First-principles data

| Formula | Symmetry | System | Theory | Remark | ⁶⁹Ga isotropic hyperfine coupling [MHz] | Ga-69 dipolar hyperfine constant A_dip (A∥ = A_iso + 2A_dip) [MHz] |
|---|---|---|---|---|---|---|
| wurtzite GaN | P63mc | Cd on Ga's site next to Cd on Ga's site, charge -1, spin 1/2, about Cs symmetry, nucleus: Ga with 4 N at 1.92 to 1.96 Å, 4.59 Å from the atom with the most spin, mean of 2 alike | PBEsol on HSE06 geometries | the isotropic part lacks core polarization | -17.4 | 0.92 |
| beta-Ga2O3 | C2/m | S on O's site next to S on O's site, charge +1, spin 1/2, on the O site with 3 Ga at a mean 1.91 Å and the O site with 3 Ga at a mean 1.91 Å, about Ci symmetry, nucleus: Ga with 5 O at 1.91 to 2.12 Å and 1 S at 2.31 Å, 2.31 Å from the atom with the most spin, mean of 2 alike | r²SCAN on HSE06 geometries | this charge is never the stable one; the isotropic part lacks core polarization; in a test radical the isotropic part was over 25% off the all-electron value | -39.2 | 1.08 |